HSE06 ΔSCF gives an O atom (bonded to 1 Ga at 1.97 Å and 2 Hf at 2.05 to 2.08 Å; 0.6 Å into the amorphous HfO2 from the interface) in a stack of HfO2/GaAs(110) stack (remark: atoms' shifts narrowly missed their lab check; one small model of the interface) an O 1s chemical shift from the average binding energy in the bulk-like region of the amorphous HfO2 of -0.16 eV.